DFT results

Nb3TiC2Ge2 (P3m1) / r²SCAN / bulk modulus B: 192 GPa
RbScTe2 (R-3m) / r²SCAN / bulk modulus B: 33 GPa